DFT results

## GaPd₂Sm (Pnma)
r²SCAN results
width of hyperbolic range: 0.00 eV
mean interband ε2 from 800 to 2500 nm: 34

## NpInBa₂O₆ (Fm3̄m)
r²SCAN results
electron density of states mass: 7.1 m_e
effective density of conduction states at 300 K: 4.7e+20 per cm³
distance to the next conduction band of its spin: 0.04 eV
hole mass: 7.3 m_e
hole density of states mass: 6.3 m_e
effective density of valence states at 300 K: 4e+20 per cm³